We ran DFT (r2SCAN) on substitutional La on an Hf site near the amorphous HfO$_2$/amorphous InGaZn$_4$O$_7$ interface (0.8 Å deep in the a-HfO$_2$ layer measured from interface 1, bonded to 5 O) (remark: one site in one model; a metastable level in HSE06; involves a charge at which the stack's own anions bond to each other; the same calculation in HSE06 missed its lab check) and found that its (+1/0) charge transition level above the VBM of amorphous InGaZn$_4$O$_7$ is 1.17 eV.
When interstitial O atom in the vicinity of the a-Al$_2$O$_3$/a-InGaZn$_4$O$_7$ interface (6.4 Å inside a-InGaZn$_4$O$_7$ from interface 2, In coordination number 3 (q = 0) and 3 (q = -2)) is calculated with DFT (r2SCAN) (remark: one site in one model; a metastable level in HSE06; the glass itself may hold the carrier; includes a wider rearrangement of the stack; not converged with the cell's size; its depth differs with its charge; the same calculation in HSE06 missed its lab check), the (-1/-2) charge transition level above the VBM of amorphous InGaZn$_4$O$_7$ is 0.76 eV.